DFT results

A Hf_{Zr} center in Rh2 Sc1 Zr1 in Fm-3m (1 in 8) was studied in r²SCAN+D3(BJ)-ATM+SOC, where its density of states within about 0.4 eV of the Fermi level equals 0.714 states/eV per atom.
A Pd_{Pt} center (next to 4 Pt and 8 Ti) in Pt3 Ti5 in Cmmm (1 in 12) was studied in mBEEF, where its density of states within about 0.4 eV of the Fermi level equals 1.158 states/eV per atom.
Within TPSS, a Si_{C} center (site 1 of 2) in Al1 C3 Nb4 in P6₃/mmc (16.7% Si) is found to have a density of states within about 0.4 eV of the Fermi level of 0.472 states/eV per atom.
A Si_{Ge} center in Ge1 Ti3 in I4/mmm (1 in 9) was studied in DFT-PBEsol, where its density of states within about 0.4 eV of the Fermi level equals 1.140 states/eV per atom.
As1 In2 S2 Sb1 Sn2 in Pm was studied in DFT-PBEsol, where its density of states within about 0.4 eV of the Fermi level equals 0.124 states/eV per atom and its energy of mixing from InSbSnS and InAsSnS in the R3m structure equals 2.152 meV/atom.
Ag1 Au3 Pd4 V4 in C2 was studied in DFT-PBEsol (remark: doubtful), where its density of states within about 0.4 eV of the Fermi level equals 0.797 states/eV per atom, its largest spin moment on one atom equals 0.753 μB and its energy of mixing from VPdAu and VPdAg in the C2/c structure equals -3.671 meV/atom.
Within r²SCAN+D3(BJ)+SOC, a v_{V} (q = 0) center (next to 4 Mo and 4 V) in Mo1 V3 in Fm-3m (32-atom cell) is found to have a density of states within about 0.4 eV of the Fermi level of 1.199 states/eV per atom.
Within HISS, an Oᵢ (q = 0) center in Ge2 La5 Sn1 in Fmmm (32-atom cell) is found to have a density of states within about 0.4 eV of the Fermi level of 0.721 states/eV per atom.
Within vdW-DF-C09, an Ir_{Pt} (q = 0) center (site 2 of 2) in Ir1 La8 Pt5 in I-4 (28-atom cell) is found to have a density of states within about 0.4 eV of the Fermi level of 0.838 states/eV per atom.
Within AM05, a Hf_{Zr} center (7-fold site) in Sn4 Zr5 in P6₃/mcm (1 in 20) is found to have a density of states within about 0.4 eV of the Fermi level of 0.606 states/eV per atom.
Within DFT (LDA), 1T-niobium(IV) telluride is found to have a density of states within about 0.4 eV of the Fermi level of 0.608 states/eV per atom.
Within r²SCAN+rVV10, a Tiᵢ (q = 0) center in Mo3 Te8 Ti1 in P-6m2 (36-atom cell) is found to have a density of states within about 0.4 eV of the Fermi level of 0.253 states/eV per atom.
Within DFT (LDA), a W_{Mo} center in Fe1 Ir6 Mo1 in P4/mmm (1 in 4) (remark: not the ground state) is found to have a density of states within about 0.4 eV of the Fermi level of 0.921 states/eV per atom, a spin polarisation near the Fermi level of -2.71 %, a net spin moment of the cell of 12.26 μB and a largest spin moment on one atom of 2.556 μB.
Within vdW-DF-C09, an isolated sheet of Bi3 Te4 (remark: doubtful) is found to have a density of states within about 0.4 eV of the Fermi level of 0.448 states/eV per atom.
Within DFT-HSE06, a V_{Pt} (q = 0) center (site 2 of 2) in Pt3 W1 in Pmmn (32-atom cell) is found to have a density of states within about 0.4 eV of the Fermi level of 0.435 states/eV per atom.
Within DFT-PBEsol, a Pb_{Sn} center in Au1 Ba1 Sn1 in P6₃/mmc (1 in 8) is found to have a density of states within about 0.4 eV of the Fermi level of 0.813 states/eV per atom.
Within rev-vdW-DF2, a Co_{Ni} center (site 1 of 5) in Ag1 Ni12 Sn3 in P4/mmm (8.33% Co) is found to have a density of states within about 0.4 eV of the Fermi level of 1.058 states/eV per atom, a spin polarisation near the Fermi level of -27.24 %, a net spin moment of the cell of 3.236 μB and a largest spin moment on one atom of 1.718 μB.
A Fe_{Rh} center in Au1 Rh1 Sn2 in P-3m1 (1 in 9) was studied in r²SCAN+rVV10, where its density of states within about 0.4 eV of the Fermi level equals 0.431 states/eV per atom, its spin polarisation near the Fermi level equals -1.22 % and its largest spin moment on one atom equals 2.572 μB.
A neutral Al vacancy (13-fold site) in LaIr2CoAl4 in R-3m (32-atom cell) was studied in r²SCAN+SOC, where its density of states within about 0.4 eV of the Fermi level equals 0.493 states/eV per atom.
Within WC, ordered ScP₀.₅Sb₀.₅ in C2/m is found to have a density of states within about 0.4 eV of the Fermi level of 0.276 states/eV per atom.
Within HISS, an Ag_{Y} (q = 0) center in Ag5 Y1 in F-43m (24-atom cell) is found to have a density of states within about 0.4 eV of the Fermi level of 0.369 states/eV per atom.
Within rev-vdW-DF2, Si4 Ta1 W1 in C2/m is found to have a density of states within about 0.4 eV of the Fermi level of 0.245 states/eV per atom.
Within r²SCAN+SOC, Bi1 Ga1 Ni5 in P4/mmm is found to have a density of states within about 0.4 eV of the Fermi level of 0.680 states/eV per atom.
A Mg_{Sc} center in AlB2-type scandium diboride in P6/mmm (1 in 8) was studied in DFT-r2SCAN, where its density of states within about 0.4 eV of the Fermi level equals 0.255 states/eV per atom.
Within r²SCAN+D3(BJ), ordered Zr₀.₅Ti₀.₅PtSe₃Te in Cm is found to have a density of states within about 0.4 eV of the Fermi level of 0.319 states/eV per atom and an energy of mixing from ZrPtSe3Te and TiPtSe3Te in the P3m1 structure of 2.548 meV/atom.
Within DFT (LDA), a Mo_{Sn} center in zeta′-Au₅Sn (1 in 4) is found to have a density of states within about 0.4 eV of the Fermi level of 0.436 states/eV per atom.
A Co_{Al} center in fluorite-type platinum dialuminide (1 in 16) was studied in AM05, where its density of states within about 0.4 eV of the Fermi level equals 0.475 states/eV per atom, its spin polarisation near the Fermi level equals -14.26 %, its net spin moment of the cell equals 0.901 μB and its largest spin moment on one atom equals 1.091 μB.
Within DFT-r2SCAN, a Zn_{Y} (q = 0) center in Pt2 Y1 Zn1 in P4/mmm (32-atom cell) is found to have a density of states within about 0.4 eV of the Fermi level of 0.255 states/eV per atom.
A Ni_{Si} center (4-fold site) in Au4 Mg1 Si3 Sr2 in P-4m2 (1 in 12) was studied in DFT-PBEsol, where its density of states within about 0.4 eV of the Fermi level equals 0.446 states/eV per atom.
Within DFT-r2SCAN, Ca1 Co4 P2 in P4₂/mnm (remark: doubtful: a missing or small moment may come from starting with too little spin, or none) is found to have a density of states within about 0.4 eV of the Fermi level of 0.840 states/eV per atom.
An In_{Au} center in Au1 Ni1 Y1 in P2₁/c (1 in 8) was studied in DFT-r2SCAN, where its density of states within about 0.4 eV of the Fermi level equals 0.645 states/eV per atom.
Within DFT-PBEsol, Al1 Ca5 Ga2 in Fmmm is found to have a density of states within about 0.4 eV of the Fermi level of 0.867 states/eV per atom.